Calculated properties

trigonal potassium hexafluorostannate(IV) (P-3m1)
functional: DFT-LDA
average volume per atom: 13.8 Å3/atom

hexagonal Ti6FeIn2 (P-62m), substitutional W impurity at the Ti site (13-fold site), 1 in 18
functional: r2SCAN meta-GGA
substitution energy E_sub: 1.10 eV

rhombohedral Nb3Mo3AgAl (R3)
functional: HSEsol
density of states N(E) averaged over approximately E_F ± 0.4 eV: 0.775 states/eV per atom

HgZn2S3 (P21), Li substituting for Hg, 1 in 4
functional: r2SCAN meta-GGA
lattice parameter along the a axis: 3.828 Å
lattice constant b: 6.378 Å
c lattice constant: 10.48 Å
average of the 4 shortest interatomic distances from the doping site: 2.392 Å
ΔV_atom/V_atom: -2.530 %

cubic TiTa6W (Pm-3), substitutional Hf impurity at the Ti site, 1 in 4
functional: rev-vdW-DF2
density of states N(E) averaged over approximately E_F ± 0.4 eV: 1.027 states/eV per atom

hexagonal Ti2Al (P-62m), neutral Al vacancy, 36-atom cell, Al-rich
functional: HSE06 hybrid DFT
remark: doubtful: it includes the strain energy of another functional's geometry
E_form: 3.82 eV

tetragonal CrMnAl2 (P4mm), (110)-oriented surface, 4.1 Å film
functional: r2SCAN+rVV10
net magnetization: 1.91 Bohr magnetons per atom

RhPdO2 delafossite, neutral Rh antisite on the Pd site, 28-atom cell, from the pure elements
functional: SevenNet-0 (machine-learned potential)
E_form: 0.51 eV

ScCu2Zn10 (P-1)
functional: DFT-LDA
density of states N(E) averaged over approximately E_F ± 0.4 eV: 0.353 states/eV per atom

Ti2VSn2S10 (C2/m), sheet, 2 layers
functional: r2SCAN+D3(BJ)
electron affinity χ: 6.24 eV

orthorhombic BaSrZnP2 (Cmc21)
functional: DFT (PBEsol)
m_e*: 0.32 m0

Pb2Sn4S3Se3 (P-3m1)
functional: BEEF-vdW
remark: doubtful: it includes the strain energy of another functional's geometry
enthalpy of formation: -0.50 eV atom⁻¹

tetragonal KCdAs (P4/nmm), (100)-oriented surface, 11.3 Å film
functional: HSE06 hybrid DFT
calculated smallest direct gap: 0.759 eV

MgTiAuAg (F-43m), (110) surface, 4.6 Å film
functional: r2SCAN meta-GGA
surface energy σ: 1.20 J m⁻²

alpha-molybdenum monoboride, (100)-oriented surface, 4.7 Å film
functional: DFT (PBEsol)
surface energy σ: 3.98 J m⁻²

monoclinic ordered Cd2Zr0.75Ti0.25O4 (P2)
functional: DFT-LDA
remark: doubtful: it includes the strain energy of another functional's geometry
formation energy referenced to the P4322 phases of Cd2TiO4 and Cd2ZrO4: 3.027 meV per atom